Within PBEsol with a finer k-mesh on r2SCAN+rVV10 geometries, a shorted capacitor of wurtzite Al0.67Sc0.33N (0001) between Ti-ended TiN(111) electrodes (8 cation planes thick, ordered alloy with zigzag chains of the rarer cation, rock-salt TiN strained to fit the film, abrupt single-domain model, with Ru in place of the metal of the electrode's first plane at its top interface, at the top electrode) (remark: the same calculation in r2SCAN+rVV10 missed its lab check; the electrode is strained by up to 5.6%; an electrode reconstructed; includes any change in the interface's bonding) is found to have an n-type SBH difference between polarization states (away from minus toward the electrode) of -0.07 eV.
a shorted capacitor of polar (Pca21) HfO2 (001) between W(110) electrodes (8 cation planes thick, bcc W strained to fit the film, abrupt single-domain model, polarization counted from cubic fluorite, with 1/2 O removed for each outermost cation at its top interface, at the bottom electrode) was studied in TASK on r2SCAN+rVV10 geometries (remark: the same calculation in r2SCAN+rVV10 missed its lab check; includes any change in the interface's bonding), where its n-type SBH difference between polarization states (away from minus toward the electrode) equals -0.72 eV.
Within TASK on r2SCAN+rVV10 geometries, a shorted capacitor of wurtzite AlN (0001) between Pt(111) electrodes (8 cation planes thick, fcc Pt strained to fit the film, abrupt single-domain model, with 1 N removed and 1 O added for each outermost cation at its top interface, at the bottom electrode) (remark: the same calculation in r2SCAN+rVV10 missed its lab check; an electrode reconstructed; includes any change in the interface's bonding) is found to have an n-type SBH difference between polarization states (away from minus toward the electrode) of -0.11 eV.
a metal–ferroelectric–metal stack (P4mm PbZr₀.₅Ti₀.₅O₃ (001) film, RhAl (001) electrodes with Rh termination, short-circuited) (16 cation planes thick, ending in (Zr,Ti)O2 below and PbO above, ordered alloy, CsCl-type RhAl strained to fit the film, abrupt single-domain model, at the bottom electrode) was studied in r2SCAN+rVV10 (remark: this method missed its lab check; the electrode is strained by up to 5.2%; a band edge is near the Fermi level in r2SCAN+rVV10, so carriers may spill into the film; includes any change in the interface's bonding), where its n-type SBH difference between polarization states (away from minus toward the electrode) equals 1.54 eV and its λ_eff of the electrode/film interface equals 0.091 Å.
Within PBEsol on r2SCAN+rVV10 geometries, a shorted capacitor of polar (Pca21) Hf0.5Zr0.5O2 (001) between W(110) electrodes (8 cation planes thick, ordered alloy, bcc W strained to fit the film, abrupt single-domain model, polarization counted from cubic fluorite, with 1/2 O added for each outermost cation at its top interface, at the top electrode) (remark: the same calculation in r2SCAN+rVV10 missed its lab check; includes any change in the interface's bonding) is found to have an n-type SBH difference between polarization states (away from minus toward the electrode) of 0.13 eV.
Within PBEsol with a finer k-mesh on r2SCAN+rVV10 geometries, a short-circuited TiN(111)/HfO₂(001)/TiN(111) capacitor with a polar Pca2_1 film and Ti-terminated electrodes (8 cation planes thick, rock-salt TiN strained to fit the film, abrupt single-domain model, polarization counted from cubic fluorite, with 1/2 F added for each outermost cation at its top interface, at the top electrode) (remark: the same calculation in r2SCAN+rVV10 missed its lab check; includes any change in the interface's bonding) is found to have an n-type SBH difference between polarization states (away from minus toward the electrode) of 0.47 eV.
a shorted capacitor of polar (Pca21) Hf0.5Zr0.5O2 (111) between Ir(111) electrodes (6 cation planes thick, ordered alloy, fcc Ir strained to fit the film, abrupt single-domain model, polarization counted from cubic fluorite, with 1/2 O removed for each outermost cation at its top interface, at the bottom electrode) was studied in LDA on r2SCAN+rVV10 geometries (remark: the same calculation in r2SCAN+rVV10 missed its lab check; includes any change in the interface's bonding), where its n-type SBH difference between polarization states (away from minus toward the electrode) equals -0.17 eV.
a metal-ferroelectric-metal stack of (001)-oriented Pca2_1 Hf₀.₅Zr₀.₅O₂ and Si-terminated CoSi₂(001) at zero bias (8 cation planes thick, ordered alloy, fluorite-type CoSi2 strained to fit the film, abrupt single-domain model, polarization counted from cubic fluorite, with 1/2 O added for each outermost cation at its top interface, at the top electrode) was studied in TASK on r2SCAN+rVV10 geometries (remark: the same calculation in r2SCAN+rVV10 missed its lab check; the electrode is strained by up to 5.1%; includes any change in the interface's bonding), where its n-type SBH difference between polarization states (away from minus toward the electrode) equals 1.70 eV.
a shorted metal-ferroelectric-metal structure of Pca2_1 HfO₂(111) with Ru(0001) as top and bottom electrodes (6 cation planes thick, hcp Ru strained to fit the film, abrupt single-domain model, polarization counted from cubic fluorite, with 1/2 F added for each outermost cation at its top interface, at the top electrode) was studied in PBEsol on r2SCAN+rVV10 geometries (remark: the same calculation in r2SCAN+rVV10 missed its lab check; includes any change in the interface's bonding), where its n-type SBH difference between polarization states (away from minus toward the electrode) equals 0.32 eV.
Within PBEsol on r2SCAN+rVV10 geometries, a slab of Pca2_1 Hf₀.₅Zr₀.₅O₂(111) in contact on both sides with the (111) surface of short-circuited platinum electrodes (6 cation planes thick, ordered alloy, fcc Pt strained to fit the film, abrupt single-domain model, polarization counted from cubic fluorite, with 1 O added for each outermost cation at its top interface, at the top electrode) (remark: the same calculation in r2SCAN+rVV10 missed its lab check; an electrode reconstructed; includes any change in the interface's bonding) is found to have an n-type SBH difference between polarization states (away from minus toward the electrode) of -0.26 eV.
a short-circuited TiN(111)/Hf₀.₅Zr₀.₅O₂(001)/TiN(111) capacitor with a polar Pca2_1 film and Ti-terminated electrodes (8 cation planes thick, ordered alloy, rock-salt TiN strained to fit the film, abrupt single-domain model, polarization counted from cubic fluorite, with 1/2 N added for each outermost cation at its top interface, at the top electrode) was studied in RPBE on r2SCAN+rVV10 geometries (remark: the same calculation in r2SCAN+rVV10 missed its lab check; a band edge is near the Fermi level in r2SCAN+rVV10, so carriers may spill into the film; electrons in the film probably pin an interface's barrier; includes any change in the interface's bonding), where its n-type SBH difference between polarization states (away from minus toward the electrode) equals 0.86 eV.
a shorted capacitor of wurtzite Al0.67Sc0.33N (0001) between Pt(111) electrodes (8 cation planes thick, ordered alloy with zigzag chains of the rarer cation, fcc Pt strained to fit the film, abrupt single-domain model, with Mo in place of the metal of the electrode's first plane at its top interface, at the bottom electrode) was studied in PBEsol on r2SCAN+rVV10 geometries (remark: the same calculation in r2SCAN+rVV10 missed its lab check; an electrode reconstructed; includes any change in the interface's bonding), where its n-type SBH difference between polarization states (away from minus toward the electrode) equals -0.45 eV.